Calculated properties

Compound & Theory & Remark & Result \\
\hline
ZrO$_2$ (−111) (baddeleyite type)–W (110) interface & r2SCAN+rVV10 with HSE06 band edges & - & n-type SBH 1.49 eV \\
WC on Si(110) & r2SCAN with HSE06 band edges & this method failed its lab check & n-type SBH 0.34 eV; p-type SBH 0.78 eV \\
4H-SiC (0001)–Y$_5$Si$_3$ interface & r2SCAN with HSE06 band edges & this method failed its lab check & n-type SBH 1.09 eV; p-type SBH 2.05 eV \\
thortveitite-structured Y$_2$Si$_2$O$_7$ (110)–Cr (110) interface & r2SCAN+rVV10 with HSE06 band edges & - & n-type SBH 1.92 eV \\
P-4m2 AlGaAs$_2$ (100) [zincblende (110)] covered by Pmn2$_1$ TaIrTe$_4$ (001) & r2SCAN+rVV10 with HSE06 band edges & this method failed a lab check: a barrier's change between two metals on one substrate & n-type SBH 0.85 eV; p-type SBH 0.90 eV \\
Cmcm BaZnOS (010) covered by Cmmm Nb$_5$B$_6$ (010) & r2SCAN+rVV10 with HSE06 band edges & this method failed a lab check: a barrier's change between two metals on one substrate & n-type SBH 0.60 eV; p-type SBH 2.77 eV \\
monolayer WSSe (Se side down) on ZrN(100) & r2SCAN+rVV10 with HSE06 band edges & this method failed a lab check: a barrier's change between two contacts, against spectra & n-type SBH 0.288 eV; p-type SBH 1.642 eV \\
P-3m1 MgI$_2$ (0001) covered by I4/mcm Mo$_2$B (101) & r2SCAN+rVV10 with HSE06 band edges & this method failed a lab check: a barrier's change between two metals on one substrate & n-type SBH 0.46 eV; p-type SBH 3.68 eV \\
6H-SiC (0001)–PtSi interface & r2SCAN with HSE06 band edges & this method failed its lab check & n-type SBH 1.50 eV; p-type SBH 1.41 eV \\
WGe2 on ZnS(110) & r2SCAN with HSE06 band edges & this method failed a lab check: a barrier's change between two contacts on one III–V crystal; this method failed a lab check: a barrier's change between two nitrides or other such compounds on Si or Ge & n-type SBH 1.40 eV; p-type SBH 1.96 eV \\
β-Ga$_2$O$_3$ (010)–AuPb$_2$ interface & r2SCAN with HSE06 band edges & this method failed its lab check & n-type SBH 0.73 eV; p-type SBH 3.45 eV \\
R-3c Al$_2$O$_3$ (01-12) covered by Pm-3m LaPb$_3$ (100) & r2SCAN+rVV10 with HSE06 band edges & this method failed a lab check: a barrier's change between two metals on one substrate & n-type SBH 3.13 eV; p-type SBH 5.07 eV \\